r2SCAN+rVV10 run on Mn3BeTe4 [P3m1, No. 156], at the lattice parameters of BeCd3Te4 finished: largest atomic spin magnetic moment = 4.489 μB
LDA run on AlGaNAs [P2221, No. 17], +1% biaxial strain parallel to (010) (remark: doubtful: the average over energy may be far from the value at the Fermi level itself, and can even change the other way) finished: density of states N(E) averaged over approximately EF ± 0.2 eV = 0.170 states/eV per atom
r2SCAN+D3(BJ) run on Nb2HfSrO8 [P-3m1, No. 164] finished: lowest zone-centre optic mode frequency (negative when imaginary) = -57.12 cm-1, mean high-frequency relative permittivity = 3.431, polarization-averaged long-wavelength refractive index = 1.852, refractive index difference ne − no = -0.037
r2SCAN+D3(BJ) run on Pt2TaS3Se3 [P3m1, No. 156], -1.6% [1-100] uniaxial strain finished: calculated VBM–CBM gap = 0.00 eV
vdW-DF3-opt1 run on ordered Hf1.5Ti1.5In [C222, No. 21] finished: ΔHf = -0.13 eV atom⁻¹
r2SCAN run on WK3O3F3 [R3, No. 146] finished: a-axis lattice constant = 6.230 Å, cell length c = 15.25 Å, crystal density = 3.946 g/cm^3, mean NN distance = 2.131 Å
PET-OMAD-S+D3(BJ) (machine-learned potential) run on GeCl3 [R-3, No. 148] (remark: without LO-TO splitting) finished: highest-frequency Γ mode without LO–TO splitting = 421 cm-1
MACE-MPA-0 (machine-learned potential) run on ZrMg2S2O2 [Cm, No. 8] finished: bulk modulus B = 69 GPa